{"compound": "tetragonal CrRh4", "space_group": "I4/m", "system": "+1% uniaxial strain along [100], other dimensions held", "method": "WC", "density of states within about 0.2 eV of the Fermi level [states/eV per atom]": 1.078, "spin polarisation near the Fermi level [%]": 21.82, "largest spin moment on one atom [μB]": 2.288}
{"compound": "tetragonal Ti3RhCo2", "space_group": "P4/mmm", "method": "BLYP", "net moment [μB per atom]": 0.19}
{"compound": "tetragonal BaGaN", "space_group": "P4/nmm", "method": "DFT (r2SCAN)", "resistivity times mean free path, ρλ (along c) [10⁻¹⁶ Ω m²]": 70.24}
{"compound": "tetragonal WRu2Ir", "space_group": "P4/mmm", "method": "BEEF-vdW", "volume [Å³ per atom]": 14.6}
{"compound": "trigonal Mg2Cd4SeTe5", "space_group": "P3m1", "method": "DFT (PBEsol)", "energy of formation [eV per atom]": -0.55}
{"compound": "tetragonal Ag5AuCu2", "space_group": "I4/mmm", "method": "r²SCAN+SOC", "volume [Å³ per atom]": 15.9}
{"compound": "C54-TiSi2", "system": "-1.6% biaxial strain in the (100) plane", "method": "HSEsol", "density of states within about 0.2 eV of the Fermi level [states/eV per atom]": 0.269}
{"compound": "spinel Ge2SiN4", "system": "+2% biaxial strain in the (111) plane", "method": "hybrid DFT (HSE06)", "calculated smallest direct gap [eV]": 2.732}